Calculated properties

formula, symmetry, system, method, remark, result
tetragonal Ba4HfO12TiZr2, "I4mm, #107", "N_O (site 5 of 5), doped with 4.17% nitrogen", DFT (r2SCAN), -, computed widest gap near the Fermi level 1.492 eV; computed gap between filled and empty levels 0.978 eV
orthorhombic C4Hf2NNbTi2, "Imm2, #44", -, r2SCAN+rVV10, doubtful: it includes the strain energy of another functional's geometry, energy of mixing from Hf2Ti2NbN5 and Hf2Ti2NbC5 in the Imm2 structure -43.42 meV/atom